Calculations on COOH* → COH* + O* on Mo(111) with harmonic transition-state theory on optB88-vdW//rev-vdW-DF2 (remark: the same calculation in rev-vdW-DF2 missed its lab check on barriers) yield a log10 k<sub>fwd</sub> (s⁻¹) at 200 °C of 3.0, a log10 k<sub>fwd</sub> (s⁻¹) at 300 °C of 4.7, a log10 k<sub>fwd</sub> (s⁻¹) at 400 °C of 6.0 and a 300 °C reverse rate constant per site at unit coverages, log10(k/s⁻¹) of -1.0.
Calculations on the surface reaction NH<sub>3</sub>(ads) → NH<sub>2</sub>(ads) + H(ads) on Cp-covered Ru(0001) (1.9 Cp nm⁻²) (simulation cell of 1.59 nm² in the surface plane) with harmonic transition-state theory on rev-vdW-DF2 (remark: this method missed its lab check on clean surfaces' barriers) yield a log10 k<sub>fwd</sub> (s⁻¹) at 200 °C of 3.9, a log10 k<sub>fwd</sub> (s⁻¹) at 300 °C of 5.6, a log10 k<sub>fwd</sub> (s⁻¹) at 400 °C of 6.7 and a 300 °C reverse rate constant per site at unit coverages, log10(k/s⁻¹) of 1.4.